First-principles data

Q: What does ωB97M-V//ωB97X-D3(BJ) give for the gas-phase dissociation GaCl2(OtBu)⁻ → GaCl(OtBu) + Cl⁻ (remark: not checked against measurements)?
A: The dissociation energy at 0 K is 2.11 eV.

Task: estimate the ωB97M-V//ωB97X-D3(BJ) result for SnH(CF3)⁻(g) → Sn(CF3)(g) + H⁻(g) (remark: not checked against measurements).
Answer: dissociation energy at 0 K 3.55 eV

Q: What does ωB97M-V//ωB97X-D3(BJ) give for the gas-phase dissociation MgF(OH)⁻ → Mg(OH)⁻ + F (remark: not checked against measurements)?
A: The dissociation energy at 0 K is 5.27 eV.

Task: estimate the ωB97M-V//ωB97X-D3(BJ) result for the gas-phase dissociation C2HCl3⁺ → CCl2 + CHCl⁺ (parent molecule: trichloroethylene) (remark: not checked against measurements).
Answer: dissociation energy at 0 K 5.63 eV

Task: estimate the ωB97M-V//ωB97X-D3(BJ) result for the gas-phase dissociation AlMe(OH)2⁺ → AlMe(OH) + OH⁺ (remark: not checked against measurements).
Answer: dissociation energy at 0 K 8.81 eV

Task: estimate the ωB97M-V//ωB97X-D3(BJ) result for the gas-phase dissociation HfH(iPr)3⁻ → HfH(iPr)2 + iPr⁻ (remark: not checked against measurements; the ion is at best metastable).
Answer: dissociation energy at 0 K 3.40 eV

Task: estimate the ωB97M-V//ωB97X-D3(BJ) result for the gas-phase dissociation PdCl2(PMe3)⁻ → PdCl2⁻ + PMe3 (remark: not checked against measurements; far from the other functionals).
Answer: dissociation energy at 0 K 0.87 eV

Task: estimate the ωB97M-V//ωB97X-D3(BJ) result for the gas-phase dissociation SiF2(OH)2⁺ → SiF(OH)2 + F⁺ (remark: not checked against measurements).
Answer: dissociation energy at 0 K 12.53 eV